At the PBE level, GaBO2S (Ima2, #46) (+1.2% shear deformation between [010] and [001]) shows an elastic strain energy of 0.125 meV per atom and a shear stress of 0.248 GPa. At the WC level, SnBaGe3O9 (P-6c2, #188) shows an electron effective mass of 0.39 m_e.